Within r2SCAN+rVV10, an antiparallel bilayer of Sb2Te3 sliding from AbCaB CbAcB to AbCaB AcBaC stacking (stacking order: bottom → top, anions: uppercase) (remark: not checked against measurements) is found to have a shear domain wall energy (Frenkel-Kontorova model) of 0.874 eV/nm, a tensile domain-wall energy per unit length in the FK model of 1.432 eV/nm and a tensile domain wall thickness in the FK model of 5.97 nm.

Within r2SCAN+rVV10, a parallel-stacked AlS bilayer (GaSe structure) along the AbbA BccB → AbbA CaaC sliding path (stacking order: bottom → top, anions: uppercase) (remark: not checked against measurements) is found to have a shear domain wall energy (Frenkel-Kontorova model) of 0.657 eV/nm, a tensile domain-wall energy per unit length in the FK model of 1.074 eV/nm and a tensile domain wall thickness in the FK model of 7.77 nm.